Calculated properties

| formula | symmetry | case | theory | remark | result |
|---|---|---|---|---|---|
| B1 MgO | - | Ga incorporated on the Mg sublattice next to a Mg monovacancy, charge +1, spin 1, about C2v symmetry, nucleus: O with 5 Mg at 2.02 to 2.06 Å, 3.06 Å from the atom with the most spin, mean of 2 alike | HSE06 | - | l = 1 component of the spin population in the atom's PAW sphere 0.053 electrons |
| amorphous In-Zn-O with In:Zn = 1:5 | - | 12 In atoms, non-defective cell, melt-quench realization 4 | LAK on r²SCAN geometries | such values missed their lab check, which had only other elements; a learned potential made the glass | mean absolute ¹¹⁵In quadrupolar coupling constant C_Q over all sites 167 MHz; average absolute ¹¹⁵In NQCC (C_Q) across the 10 sites bonded to 5 O atoms 180 MHz |
| clausthalite (PbSe) | - | Na incorporated on the Pb sublattice | DD-RSH-CAM + a hydrogenic model with r²SCAN's band mass | spin-orbit coupling matters here, and is left out; this method missed its lab check | (0/−1) CTL above the VBM 0.00 eV; (0/−1) CTL below the CBM 0.54 eV |
| α-cristobalite SiO₂(101) at a single-silanol coverage of 4.9 groups/nm² | - | etch step (*O)2SiF2 + HCl(g) + NH3(g) → (*O)SiClF2 + *OH + NH3(g) (HCl breaking the Si-O back bond, with NH3 as the proton's relay; once the site has reacted with 1 HF), simulation cell of 1.63 nm² | r²SCAN+rVV10 | not checked against measurements | relative energy of the separated products (separated reactants = 0) 0.16 eV; reaction energy E_rxn (separated reactants to separated products, best of the sites sampled) 0.01 eV; final-state energy relative to the separated reactants (products still adsorbed) -0.60 eV |
| oxygen-vacancy–hydrogen complex near the interface of Al₂O₃-capped GaN(0001) | - | interface 1, GaN (0001) (Ga face)/amorphous Al₂O₃, d = 1.1 Å into the Al₂O₃ | HSE06 | one site in one model; includes a wider rearrangement of the stack; a lower structure may be missing; the passivant doesn't stay bonded at the defect; not checked against measurements | binding energy Eb referenced to an isolated H atom, positive for a bound state, with the defect charge unchanged at +2 1.32 eV; H binding energy Eb (free-atom reference, EF at the GaN VBM, positive = bound) 3.65 eV |
| aqueous-phase Si–N bond breaking by HF in silicon nitride modeled by the Si(OH)₃-NHSiH₃ cluster | - | associative pathway, 4 additional explicit waters, etchant concentration 1 mol/L | ωB97M-V/C-PCM//B3LYP-D4 | this method missed its lab check; the change with temperature is unreliable; ωB97M-V's Si-N barriers are far below those from measured etch rates | log10 of the Eyring rate constant per bond (s⁻¹) at 80 °C and 1 M etchant 3.3 |
| amorphous In-Ga oxide (In:Ga = 2:1) | - | 11 O atoms (those within 4 Å of the defect) at interstitial H (charge -1; as H on metal; nearest metals In at 1.9 Å, In at 2.3 Å, Ga at 3.0 Å, Ga at 3.1 Å and In at 3.2 Å) | r²SCAN | not checked against measurements; a learned potential made the glass; usually not the lowest form at this charge; without the cell's charged background, about 0.2 eV higher per unit of positive charge | average initial-state O 1s BE shift vs. the same atoms in the defect-free cell -0.14 eV |
| wurtzite GaN | P63mc | Mg on Ga's site next to a vacancy of N, net spin 0 μB at charge +2 and 1 μB at charge +1 | HISS + one-dimensional multiphonon theory with HSE06 coupling | one charge is never the lowest (negative U); from an extrapolated curve; other routes probably dominate; such values missed their lab check badly, and real capture can be far faster | direct MPE electron capture cross section at room temperature (initial charge +2) 8.9e-21 cm² |
| Ru substituting for Co at the coincidence interface of Si-terminated CoSi2(111) with Ta-terminated WC-type TaN(0001) | - | one solute atom per 0.86 nm², matched at 7:12 surface cells, rotated by 10.9°, TaN strained by -2.2% and -2.2% | RPBE | the same calculation in r2SCAN missed its lab check; an idealized interface, with no sites tried inside the TaN; the conductor would break within itself first | effect of solute on work of separation, per solute atom, Rice-Wang (positive = cohesion-enhancing, negative = embrittling), CoSi₂-side fracture surface carrying the solute 0.54 eV |
| InGaAs2 | - | recoiling As atom, CuAu-ordered zinc blende structure, bonded to 2 Ga and 2 In, 144-atom cell at 0 K, kicked about 3° off [1-11], 5° from pointing at a bonded neighbour, on a line that passes 0.2 Å from the Ga atom 2.5 Å ahead | r²SCAN molecular dynamics | - | highest kinetic energy reached by any atom except the primary knock-on atom after a recoil of 6.91 eV 4.4 eV; highest kinetic energy reached by any atom except the primary knock-on atom after a recoil of 8.29 eV 5.5 eV; highest kinetic energy reached by any atom except the primary knock-on atom after a recoil of 9.09 eV 6.1 eV; highest kinetic energy reached by any atom except the primary knock-on atom after a recoil of 9.95 eV 6.8 eV |
| Ge | Fd3̄m | ordered alloy with Si substituting for 1 of 16 Ge atoms, modeled as electrically neutral Ge₁₅Si in a F4̄3m cell | r²SCAN | good to about 1 Å³ | misfit volume per Si solute atom with respect to the pure host -3.4 Å^3 |
| HCHO* → HCO* + H* on Ru(0001) precovered with 5.9 Cl/nm² | - | in-plane cell area 1.02 nm² | harmonic transition-state theory on r²SCAN+rVV10//rev-vdW-DF2 | the same calculation in rev-vdW-DF2 missed its lab check on clean surfaces' barriers; any barrier to entering the layer is left out | common logarithm of the reaction probability per surface collision from the gas phase at 300 °C, layer blocking not included 0.0 |
| Rh(CH2CHCHCH2)Cp adsorbed on Rh(211) precovered with 7.3 CO per nm² | - | 1.78 nm² cell | r²SCAN+rVV10//rev-vdW-DF2 | the same calculation in rev-vdW-DF2 missed its lab check on clean surfaces; the slab's lower magnetic state isn't used | formation energy (against Rh(CH2CHCHCH2)Cp(g)) -3.62 eV |
| α-AlF₃(011̄2) at its sixfold-coordinated site | - | reaction Al(THF)* + THF(g) → Al(THF)2* at a top Al atom (originally bonded to 6 F), surface area of 1.92 nm² per cell | HSE06-D3(BJ)//r²SCAN+rVV10 | not checked against measurements; a state may be metastable | ligand uptake energy (negative = exothermic) -0.14 eV |
| amorphous In-Zn-O with In:Zn = 1:3 | - | O atom (bonded to 3 In at 2.06 to 2.12 Å), non-defective cell, melt-quench realization 7 | LAK on r²SCAN geometries | such values missed their lab check; a learned potential made the glass | ¹⁷O quadrupolar coupling constant C_Q 4.09 MHz |
| ferroelectric LiO₃Ta | R3c | Ba incorporated on the Li sublattice | DD-RSH-CAM | this method missed its lab check on levels | zero-phonon line (ZPL) for hole capture at q = 0 5.91 eV; dFC (hole capture, initial charge state 0) 0.81 eV; mean energy of the phonons coupled to hole capture by a centre of charge 0 89 meV; lower limit on the Huang–Rhys factor for hole capture by a center of charge 0 9.1; ΔEb (classical, nonradiative hole capture, q = 0) 8.01 eV; peak emission energy Eem for hole capture at charge 0 (if radiative) 5.10 eV |
| amorphous In-Ga-O with In:Ga = 1:2 | - | In atom (bonded to 6 O; to 5 O without the defect; 2.47 Å from the defect) at an O vacancy holding two H (charge +2; as one H on metal and a hydroxyl; the missing O was bonded to 1 In and 2 Ga; nearest metals Ga at 1.9 Å, In at 2.2 Å, Ga at 2.5 Å, Ga at 2.8 Å and Ga at 3.6 Å) | r²SCAN | not checked against measurements; a learned potential made the glass; without the cell's charged background, about 0.2 eV higher per unit of positive charge; with the core hole its sign may differ | initial-state In 1s core-level shift (CLS) from the mean In binding energy in the defect-free film 0.22 eV; initial-state In 1s core-level shift (CLS) from the same atom's binding energy in the pristine structure 0.21 eV |
| (110) face of bare tantalum | - | ordered monolayer of the phosphonic acid C12H27O3P (R-PO(OH)2 → RPO3H* + ½ H2, R = dodecyl), grafting density 3.72 molecules/nm², 2 per simulation cell | optB88-vdW on rev-vdW-DF2 geometries | this kind of calculation missed its lab check; such changes were mostly too negative; noisy by about 0.05 eV | work function difference (coated minus uncoated) -2.33 eV |
| cubic GaP | - | Ti incorporated on the Ga sublattice, defect charge -1, spin quantum number 1, point symmetry close to -43m (Td) | PBEsol on HSE06 geometries | - | net unpaired spin on all gallium atoms combined 0.29 electrons; net unpaired spin on all phosphorus atoms combined 0.34 electrons; net unpaired spin on all titanium atoms combined 1.37 electrons |
| amorphous InGaZnO₄ slab bearing 6.9 OH per square nanometer of surface | - | band of the O-H stretch of hydrogen-bonded OH bonded to Al, Ga and In (one mode per cell) at the reacting site after the step O-H* + O-AlMe2* → (O)2AlMe* + CH4 (earlier: AlMe3 monomer binds at O-H and loses Me as CH4), in-plane cell area of 1.2 nm² | PBEsol | such values missed their lab check in r2SCAN+rVV10; one small patch, and a learned potential made the glass; another conformer than in r2SCAN+rVV10; the product may have lower forms | harmonic frequency ω 2935 cm^-1 |
| single Hf atom on freestanding 1H-MoTe₂ monolayer with an Te divacancy formed by removing the top and bottom Te atoms of one column | - | - | RPBE on r²SCAN+rVV10 geometries | the same calculation in r2SCAN+rVV10 missed its lab check; the saddle is unconfirmed | ΔETS for atom permeation, referenced to the gas-phase atom -4.41 eV; transition-state energy of through-layer migration, adatom on the pristine layer as reference -3.12 eV |
| 2H-AlN | - | Hf incorporated on the Al sublattice next to Hf incorporated on the Al sublattice, charge +1, spin 1/2, about Cs symmetry, nucleus: Al with 4 N at 1.86 to 1.90 Å, 3.15 Å from the atom with the most spin, mean of 2 alike | HSE06 | the isotropic part lacks core polarization | smallest-magnitude principal component of A(²⁷Al) 14.9 MHz; intermediate-magnitude principal component of A(²⁷Al) 15.1 MHz; aluminum-27 A-tensor principal value with the largest magnitude 17.6 MHz |
| a-In₂O₃ | - | In atom (bonded to 5 O at 2.05 to 2.28 Å) (the lower in coupling of 2 such), non-defective cell, melt-quench realization 5 | LAK on r²SCAN geometries | such values missed their lab check, which had only other elements; a learned potential made the glass | ¹¹⁵In quadrupolar coupling constant C_Q -148 MHz |
| C on Ga's site with added H near the interface of Al2O3 on cation-terminated In0.5Ga0.5As(001) | - | 2.9 Å beneath interface 1 in In₀.₅Ga₀.₅As, upper cation-terminated (001) In₀.₅Ga₀.₅As–Al₂O₃ interface | HSE06 | one site in one model; the defect moves or rebonds away from this site; not checked against measurements | binding energy Eb referenced to an isolated H atom, positive for a bound state, with the defect charge unchanged at +2 3.57 eV |
| the second transition state in the aqueous cleavage of the Si-Si bond of Si(SiH3)(OH)2-SiH3 (a cluster model of silicon) by OH⁻ | - | 1 further explicit water, etchant at 1 mol/L, associative path; at this point: Si-Si breaks | B3LYP-D4/C-PCM | - | r(Si–Si_leaving) 2.955 Å; modulus of the imaginary frequency ωi 110 cm^-1 |
| TiN(100) with 3 F substituted for each N at 1.4 per nm², from the bare surface | - | recoil ejection of TiF from the surface, collective outward surface-normal kick of TiF, 4 Ti-N and 1 Ti-F substrate bonds, Ti 1.79 Å below the highest atom, 0.71 nm² cell, 0 K | r²SCAN | not checked against measurements | ΔE for removal of neutral TiF to infinity (all atoms frozen) 7.15 eV |
| aqueous cleavage of the Si-N bond of SiCl(OH)2-NHSiH3 (a cluster model of nitride with leftover Cl) by two HF | - | 3 additional explicit water molecules, 1 M preassociated etchant, associative pathway | DLPNO-CCSD(T)/CBS//B3LYP-D4 plus ωB97M-V/SMD solvation | this method missed its lab check | Gibbs energy change ΔG for forming the prereaction complex from the separated reactants at 25 °C 32.3 kJ/mol; ΔG‡(TS1) relative to separated reactants (Si–F formation + 2 H transfers, 25 °C) 58.7 kJ/mol; ΔG of the first intermediate (adduct) vs. separated reactants at 25 °C 17.3 kJ/mol; Gibbs free energy of the second transition state (H transfer) relative to the separated reactants at 25 °C 19.0 kJ/mol; second-intermediate free energy referenced to the free reactants (adduct, 25 °C) -17.8 kJ/mol; free energy of the third transition state (Si-N bond breaking) with respect to the isolated reactants at 25 °C 4.4 kJ/mol |
| freestanding (100)-oriented Hf₀.₅Zr₀.₅O₂ thin film 6 cation layers thick, cut from the ferroelectric orthorhombic Pca2_1 phase | - | P along c, Hf/Zr alternating planes, 1×2, bare, 2×Lu_Hf and 1×V_O per 51 Å² cell, dopants in the top cation layer at the undoped film's lower-vacuum-level face | r²SCAN+rVV10 | this method missed its lab check; the doped film is only metastable; includes a rearrangement of a face with the dopants in the middle | E(Lu at site) − E(Lu at mid-film), negative if favorable -0.338 eV per Lu |
| surface reaction Me-amd(ads) + NH₃(ads) → HMe-amd(ads) + NH₂(ads) on Co(0001) | - | HMe-amd: N,N'-dimethylacetamidine, Me-amd: N,N'-dimethylacetamidinate | harmonic transition-state theory on rev-vdW-DF2 | this method missed its lab check on barriers | log10 of the site-normalized forward rate constant in s⁻¹ at unit coverages, 200 °C 3.3; log10 of the site-normalized forward rate constant in s⁻¹ at unit coverages, 300 °C 4.7; log10 of the site-normalized forward rate constant in s⁻¹ at unit coverages, 400 °C 5.6; log10 of the backward rate constant in site⁻¹ s⁻¹ at 300 °C and unit coverages 9.2 |
| HfO₄Zr | Pc | La incorporated on the Zr sublattice next to Sc incorporated on the Hf sublattice, polar orthorhombic phase, Hf and Zr in alternate (001) planes, charge 0, atom: Sc with 7 O at 2.01 to 2.31 Å, part of the defect | r²SCAN ΔSCF | such values missed their lab check, which had only other elements | Sc 2p binding energy minus that of scandium substituting for hafnium in charge state -1 0.08 eV; Sc 2p BE shift due to initial-state effects, relative to the Sc-on-Hf defect at q = -1 0.08 eV; final-state contribution to the Sc 2p core-level shift relative to Sc on the Hf site in charge state -1 0.00 eV |
| interstitial O near the interface of amorphous HfO2 on amorphous InGaZnO4 | - | 0.7 Å into the amorphous InGaZnO4 from interface 1, bonded to 1 In + 1 O at charge +1, bonded to 1 Ga + 1 In + 1 Zn at charge -2 | TASK | one site in one model; a metastable level in HSE06; the glass itself may hold the carrier; the defect moves or rebonds away from this site; its depth differs with its charge; the same calculation in HSE06 missed its lab check | Fermi level above the amorphous InGaZnO₄ VBM at which charge states 0 and -1 have equal formation energy 2.02 eV |
| clean InSb(110) | - | reaction As2(g) → As2* (adsorption of a growth species), 1.80 nm² cell | RPBE//r²SCAN+rVV10 | not checked against measurements; includes a rearrangement of the surface | Ead (< 0 for a bound adsorbate) -0.49 eV |